low-density a-InGaZnO$_4$ (ρ = 5.53 g/cm³), In atom (with a share of the trapped electrons; neighbours O at 2.15, 2.22, 2.32 and 2.33 Å; nearest metal In at 2.92 Å; 2.92 Å from the defect) at interstitial H (charge -1; as a hydroxyl; nearest metals In at 2.5 Å, In at 2.7 Å, Zn at 2.7 Å, In at 2.7 Å and In at 2.9 Å) / HSE06 ΔSCF on r²SCAN geometries (remark: not checked against measurements; a learned potential made the glass; metals trap two of the electrons, and in HSE06 such forms are almost never as stable as charge +1; includes a lasting rearrangement of the glass; without the cell's charged background, about 0.2 eV higher per unit of positive charge) / In 3d core-level binding energy shift relative to the In average in the defect-free film -0.24 eV